When Cu$_{2}$CdSiSe$_{4}$ (space group I-4) is calculated with HSEsol, the formation energy from the elements is -0.5 eV per atom.
When TlHgO$_{2}$Cl (space group C2/m) is calculated with HSE06, the formation energy from the elements is -0.5 eV per atom.
We ran r2SCAN+rVV10 on K2AgBiCl6 (space group Fm-3m) and found that its formation energy from the elements is -1.5 eV per atom.
We ran vdW-DF-cx on LiPb$_{2}$TcO$_{5}$ (space group I4mm) and found that its formation energy from the elements is -1.4 eV per atom.